First-principles data

| Compound | Case | Theory | Remark | Result |
|---|---|---|---|---|
| amorphous multicomponent oxide with In, Ga and Zn cations in a mole ratio of 5:1:6 | O atom (bonded to 2 In and 1 Zn; 2.44 Å from the defect) at an O vacancy holding one H (charge -1; as H on metal; the missing O was bonded to 3 In and 1 Ga; nearest metals In at 2.2 Å, In at 2.6 Å, Ga at 2.7 Å, In at 2.8 Å and In at 3.3 Å) | r2SCAN | such values missed their lab check; a learned potential made the glass; it may ionize in a larger cell; metals trap two of the electrons, and in HSE06 such forms are almost never as stable as charge +1 | ¹⁷O quadrupolar coupling constant C_Q 2.57 MHz; EFG asymmetry parameter η 0.82 |
| Mo(C₆H₆)₂(ads) on Si-terminated t-MoSi₂(112) (I precoverage = 4.8 nm⁻²) | in-plane cell area 1.65 nm² | rev-vdW-DF2 | includes a transfer of charge that depends on the cell, and is probably overstated | longest intra-adsorbate Mo-C bond length 2.30 Å; C–C bond length in the adsorbate 1.42 Å |